DFT results

Ag₃W₅ (100) (Immm), 8.3 Å thick film
functional: MS1
work function: 4.10 eV

GaMgPdRh (F4̄3m)
functional: LDA
N(E) within ~0.4 eV of EF: 0.379 states/eV per atom

In₂S₃ (R3̄c), arsenic on the indium site (As_In), 1 of 12 replaced
functional: evGW@r2SCAN
theoretical maximum gap around the Fermi energy: 1.588 eV
theoretical energy of the lowest unoccupied state relative to the highest occupied state: 1.588 eV
observed: undoped In2S3 (β, I41/amd): band gap 2.1 eV (indirect)

SiTi₂ (100) (I4/mcm), 6.1 Å thick film
functional: r2SCAN
E_surf: 2.85 J m⁻²

Se₆TiZr₂ (P3̄1m)
functional: rev-vdW-DF2
V/N: 23.9 A^3/atom

Bi₂CsKPb₂ (Cm), tin on the bismuth site (Sn_Bi), 1 of 12 replaced
functional: r2SCAN
unit-cell parameter b: 7.013 Å
c: 6.835 Å
average distance from the dopant site to its 6 nearest neighbors: 3.477 Å
volume change per atom: -1.512 %

Al₃Ca₂Rh (P6₃/mmc)
functional: r2SCAN
cell length a: 5.573 Å
c: 8.786 Å
calculated density: 3.711 g cm⁻³
average distance from each atom to its closest neighbor: 2.835 Å
separation of the closest pair of atoms: 2.669 Å

GaHf₂N (112̄0) (R3m), 7.9 Å thick film
functional: r2SCAN
work function: 3.36 eV

ordered Zr₀.₇₅Ti₀.₂₅As (P3m1), neutral vacant zirconium site (Va_Zr) (site 3 of 3), 32-atom host supercell, chemical potentials taken from the elemental phases
functional: r2SCAN+SOC
remark: doubtful: it includes the strain energy of another functional's geometry
ΔEf: 3.06 eV

AuNaO₂ (P2₁/m), neutral vacant gold site (Va_Au), 32-atom host supercell, chemical potentials taken from the elemental phases
functional: PBEsol
ΔEf: 3.00 eV

As₂HfTi₂Zr (I4mm), neutral vacant hafnium site (Va_Hf), supercell size: 30 atoms
functional: HSE06
N(E) within ~0.4 eV of EF: 0.502 states/eV per atom

ordered Zr₀.₂Ti₀.₈Se₂ (P3̄m1), neutral vacant selenium site (Va_Se) (site 2 of 5), supercell size: 45 atoms
functional: rVV10
N(E) within ~0.4 eV of EF: 0.480 states/eV per atom